Calculated properties

- La6CO5 [C2/m], (010) surface, 10.9 Å film: HISS (remark: doubtful: it includes the strain energy of another functional's geometry) surface formation energy 1.09 J/m^2
- Nb2YB6 [P6/mmm], (10-10) surface plane, 4.7 Å film: PET-OMat-S (machine-learned potential) surface formation energy 3.54 J/m^2
- lanthanum orthoniobate [Cmc2_1], (110) surface plane, 7.6 Å film: DFT-PBEsol surface formation energy 0.87 J/m^2
- CoCuIn3 [P3m1], (11-20) surface, 8.8 Å film: DFT (LDA) (remark: doubtful: it includes the strain energy of another functional's geometry) surface formation energy 1.26 J/m^2